{"formula": "HfZrO4 (hafnium zirconate)", "sg": "Pc, no. 7", "case": "tungsten at the hafnium position complexed with aluminum at the zirconium position, polar orthorhombic phase, Hf and Zr in alternate (001) planes, charge 0, spin 1/2, about C1 symmetry, nucleus: Zr with 7 O at 2.03 to 2.31 Å, 3.45 Å from the atom with the most spin", "xc": "HSE06", "remark": "hardly checked against measurements for such a metal; the isotropic part is numerically unsure by about 3 MHz; the isotropic part lacks core polarization", "isotropic ⁹¹Zr hyperfine coupling a [MHz]": -8.83}
{"formula": "monoclinic ZrO2", "sg": "P21/c", "case": "Nb on Zr's site next to a vacancy of O, charge 0, spin 1/2, on the O site with 4 Zr at a mean 2.21 Å, about C1 symmetry, nucleus: Zr with 7 O at 2.05 to 2.28 Å, 3.41 Å from the atom with the most spin", "xc": "PBEsol on HSE06 geometries", "remark": "hardly checked against measurements for such a metal; the isotropic part is numerically unsure by about 3 MHz; the isotropic part lacks core polarization", "isotropic ⁹¹Zr hyperfine coupling a [MHz]": -9.06}
{"formula": "zircon-type ZrSiO4", "case": "oxygen vacancy defect complexed with aluminum at the silicon position, charge +2, spin 1/2, about C1 symmetry, nucleus: Zr with 8 O at 2.10 to 2.28 Å, 2.24 Å from the atom with the most spin", "xc": "r2SCAN on HSE06 geometries", "remark": "the isotropic part is numerically unsure by about 3 MHz; the isotropic part lacks core polarization; in a test radical the isotropic part was over 25% off the all-electron value", "isotropic ⁹¹Zr hyperfine coupling a [MHz]": 8.59}
{"formula": "o-hafnium(IV) oxide", "sg": "Pca2_1, no. 29", "case": "zirconium at the hafnium position complexed with yttrium at the hafnium position, charge +1, spin 1, about C1 symmetry, nucleus: Zr with 7 O at 2.03 to 2.26 Å, part of the defect, 4.37 Å from the atom with the most spin", "xc": "r2SCAN on HSE06 geometries", "remark": "the isotropic part is numerically unsure by about 3 MHz; the electron may be partly the host's own; the isotropic part lacks core polarization; in a test radical the isotropic part was over 25% off the all-electron value", "isotropic ⁹¹Zr hyperfine coupling a [MHz]": -0.04}
{"formula": "alpha-quartz silicon(IV) oxide", "case": "copper in an interstitial position complexed with zirconium at the silicon position, charge 0, spin 1/2, about C1 symmetry, nucleus: Zr with 4 O at 1.93 to 2.00 Å and 1 Cu at 2.61 Å, part of the defect, 2.61 Å from the atom with the most spin", "xc": "r2SCAN on HSE06 geometries", "remark": "hardly checked against measurements for such a metal; this charge is never the stable one; the isotropic part is numerically unsure by about 3 MHz; the isotropic part lacks core polarization; in a test radical the isotropic part was over 25% off the all-electron value", "isotropic ⁹¹Zr hyperfine coupling a [MHz]": -154}